Calculated properties

Task: estimate the r2SCAN meta-GGA result for Cu substituting for Mo at the (114)[1-10] symmetric tilt grain boundary in C11b MoSi2 (substituting on the most compressed Mo site, one solute atom per 0.81 nm²) (remark: not checked against measurements).
Answer: energy of the segregated solute minus that of the solute on a substitutional site in bulk MoSi₂ -0.24 eV

Q: What does GGA-PBEsol give for substitutional Cu on an Mo site at the coincidence interface between tetragonal MoSi₂(110) and Si-terminated cubic 3C-SiC(111) (areal solute density 1/0.71 nm⁻², commensurate 4:9 surface cells, θ = 0.1°, ε(SiC) = -2%, -2.3%) (remark: not checked against measurements; an idealized interface, with no sites tried inside the SiC)?
A: The solute binding energy at the most stable site relative to a substitutional site in bulk MoSi₂, negative if bound is -1.84 eV.